{"formula": "BaCu₇Zn₅", "sg": "No. 44", "xc": "r2SCAN", "ρ × λ (worst axis) [×10⁻¹⁶ Ω m²]": 13.4}
{"formula": "CrTeS₄", "sg": "No. 10", "xc": "r²SCAN+rVV10", "C44 [GPa]": 10.7, "C55 [GPa]": 14.7, "C66 [GPa]": 61.6, "C15 [GPa]": 5.6, "C25 [GPa]": -5.7, "C35 [GPa]": -0.2}
{"formula": "CaHgF₆", "sg": "No. 148", "xc": "HSE06", "theoretical bandgap [eV]": 2.4}
{"formula": "La₂Au₄Sn₃Ge", "sg": "No. 115", "xc": "r2SCAN", "unscreened Drude plasma energy [eV]": 4.16, "unscreened plasma energy (minimum over polarisation directions) [eV]": 3.26, "lowest-energy plasmon [eV]": 11.93, "localized surface plasmon resonance quality factor −ε_1/ε_2 at 633 nm": 0.06, "solar-weighted absorptance of an optically thick sample [%]": 40, "daylight transmittance of a 10 nm film [%]": 22}
{"formula": "TlCoTiS₃", "sg": "No. 11", "xc": "r²SCAN shifted to the HSE06 gap", "refractive index along the b axis at 589 nm": 3.50, "refractive index at 589 nm for light polarized at 14° to a": 3.41, "refractive index n for 589 nm light polarised at 39° to the c axis": 4.51}
{"formula": "Sr₃Ca₁₂Mg", "sg": "No. 123", "xc": "r2SCAN", "interband contribution to ε_2 at 3 eV": 2.0, "interband contribution to ε_2 at 5 eV": 2.6}
{"formula": "KSb₂Se₄", "sg": "No. 2", "xc": "r²SCAN+rVV10", "electron density-of-states effective mass [m_0]": 1.9, "conduction band effective density of states N_c at room temperature [cm⁻³]": 6.4e+19, "energy difference between the first and second conduction bands [eV]": 0.11, "m_h [m_0]": 0.92, "hole density-of-states effective mass [m_0]": 1.5, "effective valence band density of states (300 K) [cm⁻³]": 4.5e+19}
{"formula": "Sr₂CaSn₉", "sg": "No. 123", "xc": "r2SCAN", "DOS at the Fermi level [per eV per atom]": 0.22}
{"formula": "Tl2Mg3Cl8", "sg": "C2/m", "xc": "r²SCAN+rVV10", "average Bader charge of Tl [e]": 0.78, "average Bader charge of Mg [e]": 1.74, "average Bader charge of Cl [e]": -0.85}
{"formula": "Ca₂YIrO₆", "sg": "No. 14", "xc": "r2SCAN", "mean Bader atomic volume of calcium [Å³]": 11.9, "mean Bader atomic volume of yttrium [Å³]": 12.0, "mean Bader atomic volume of iridium [Å³]": 11.2, "mean Bader atomic volume of oxygen [Å³]": 13.5}
{"formula": "Mg₆In₁₂Sn", "sg": "No. 166", "xc": "r2SCAN", "interband contribution to ε_2 at 3 eV": 6.6, "interband contribution to ε_2 at 5 eV": 1.3}
{"formula": "TaW₃", "sg": "No. 166", "xc": "r2SCAN", "interband contribution to ε_2 at 0.5 eV": 57, "interband contribution to ε_2 at 0.75 eV": 33, "interband contribution to ε_2 at 1 eV": 31, "interband contribution to ε_2 at 1.25 eV": 32, "interband contribution to ε_2 at 1.5 eV": 31, "interband contribution to ε_2 at 2 eV": 24}
{"formula": "Ba₂PdRuO₆", "sg": "No. 87", "xc": "r2SCAN", "E_f [eV per atom]": -1.8}
{"formula": "Pd4PtAg5", "sg": "P-1", "xc": "r2SCAN", "DOS at the Fermi level [per eV per atom]": 0.50}
{"formula": "NaAg₂US₄", "sg": "No. 119", "xc": "r2SCAN", "average volume per atom [Å^3/atom]": 21}
{"formula": "NbPdSi", "sg": "No. 11", "xc": "r2SCAN", "optical dielectric constant (real part, 633 nm)": 7.0, "optical dielectric constant (imaginary part, 633 nm)": 24}
{"formula": "Sr3CaMn2O8", "sg": "P4mm", "xc": "HSE06", "magnitude of the largest Mn magnetic moment within atomic spheres [Bohr magnetons]": 2.57}
{"formula": "Sr₈Bi₅Te", "sg": "No. 82", "xc": "r²SCAN+rVV10", "C11 [GPa]": 69.6, "C12 [GPa]": 16.0, "C13 [GPa]": 15.6, "C33 [GPa]": 67.1, "C44 [GPa]": 14.2, "C66 [GPa]": 15.9}
{"formula": "Ca2Mg3", "sg": "P4/mmm", "xc": "r2SCAN", "CIE L*": 88, "CIELAB a*": 0.00, "colour coordinate b*": 5, "C*": 5}
{"formula": "PtRhF₆", "sg": "No. 2", "xc": "r2SCAN", "hole effective mass at 17° from the normal to the ac plane [m_0]": 3.3, "effective hole mass 15° away from the [101̄] direction [m_0]": 8.5}
{"formula": "Am2GeMoO8", "sg": "I-4", "xc": "r2SCAN", "opposite-spin valence band edge below the VBM [eV]": 1.85, "opposite-spin conduction band edge above the CBM [eV]": 0.92}
{"formula": "α-Cs3Sb2Cl9", "sg": "P-3m1", "xc": "r²SCAN+rVV10", "E_above_hull [meV atom⁻¹]": 0.0, "cohesive energy per atom [eV per atom]": 3.13, "ρ [g/cm³]": 3.55, "DFT+SOC formation energy [eV per atom]": -1.711}
{"formula": "K2NaPO4", "sg": "I-4", "xc": "r²SCAN shifted to the HSE06 gap", "direct absorption onset at α = 1 μm⁻¹ [eV]": 7.18, "theoretical absorption onset energy minus bandgap [eV]": 1.26, "direct absorption onset at α = 10 μm⁻¹ [eV]": 7.67, "589 nm absorption coefficient due to k-conserving transitions [per μm]": 0.00, "η_max of an ideal 0.5 μm thick solar cell (direct transitions only) [%]": 0.0}
{"formula": "SrC₂O₄·H₂O", "sg": "No. 2", "xc": "r²SCAN shifted to the HSE06 gap", "static refractive index n(0)": 1.56, "ε_inf": 2.42, "refractive index at 589 nm": 1.57, "zero-frequency electronic birefringence Δn(0)": 0.175, "refractive-index anisotropy at 589 nm": 0.185, "Abbe number V_d": 54}